Simulation summary

Within PBEsol, a platinum-on-silver substitution (PtAg) (next to 3 Ga and 6 Sc) in ScAgGa [P31m, No. 157] (1 in 9) is found to have a substitution energy of -2.23 eV.

Al substituting for Si in WMn2Si [P4/mmm] (1 in 8) was studied in r²SCAN+rVV10, where its substitution energy equals 0.25 eV.